Calculated properties

HSE06 run on LaPtGa3(100) surface [#107], t_film = 4.3 Å finished: near-Fermi-level density of states (DOS, window half-width ≈ 0.2 eV) = 0.692 states/eV per atom
r²SCAN run on YNi2Zn4(101) surface [#139], t_film = 11.7 Å finished: near-Fermi-level density of states (DOS, window half-width ≈ 0.2 eV) = 0.583 states/eV per atom
r²SCAN run on Cs2BiF6(10-10) surface [#164], t_film = 16.8 Å (remark: doubtful: the average over energy may be far from the value at the Fermi level itself, and can even change the other way) finished: near-Fermi-level density of states (DOS, window half-width ≈ 0.2 eV) = 0.565 states/eV per atom
WC run on ordered Sr1.5Ca0.5Zn, (110) slab, ~8 Å thick, outermost Ca replaced by Cd finished: near-Fermi-level density of states (DOS, window half-width ≈ 0.2 eV) = 0.754 states/eV per atom